PET-MAD-S 1.6 (machine-learned potential) gives GaAl3N4 (P3m1) (-0.5% biaxial strain in the (0001) plane) a ΔE vs. the undeformed cell of 0.743 meV per atom and an average in-plane stress (tensile positive) of -2.255 GPa. DFT (PBE) predicts that SrGaGeH (P3m1, No. 156) (+1% biaxial strain in the (10-10) plane) has a ΔE vs. the undeformed cell of 0.843 meV per atom and an average in-plane stress (tensile positive) of 0.931 GPa. Stillinger-Weber (force field) gives ordered Hg₀.₅Cd₀.₅S₀.₅Te₀.₅ (R3m, No. 160) (+1.5% biaxial strain in the (10-10) plane) a ΔE vs. the undeformed cell of 3.391 meV per atom and an average in-plane stress (tensile positive) of 1.236 GPa. SevenNet-l3i5 (machine-learned potential) gives ordered In₀.₅Al₀.₅P₀.₅Sb₀.₅ (R3m, No. 160) (-2% biaxial strain in the (0001) plane) a ΔE vs. the undeformed cell of 7.035 meV per atom and an average in-plane stress (tensile positive) of -2.008 GPa. SevenNet-0 (machine-learned potential) predicts that La₂Y₂N₃F₃ (Pm, No. 6) (+0.8% uniaxial strain along [001]) has a ΔE vs. the undeformed cell of 0.258 meV per atom and a longitudinal stress in uniaxial tension (+) or compression (−) of 0.596 GPa. r2SCAN+D3(BJ) gives InGa₄AlP₆ (R3, No. 146) (-2% biaxial strain in the (0001) plane) a ΔE vs. the undeformed cell of 11.05 meV per atom and an average in-plane stress (tensile positive) of -4.332 GPa. MACE-MPA-0 (machine-learned potential) predicts that LiAg₂Al (P4/mmm, No. 123) (+1.5% biaxial strain in the (001) plane) has a ΔE vs. the undeformed cell of 1.452 meV per atom and an average in-plane stress (tensile positive) of 0.983 GPa. PET-OMat-S+D3(BJ) (machine-learned potential) gives β-tin(IV) nitride (-2% biaxial strain in the (11-20) plane) a ΔE vs. the undeformed cell of 6.673 meV per atom and an average in-plane stress (tensile positive) of -3.107 GPa.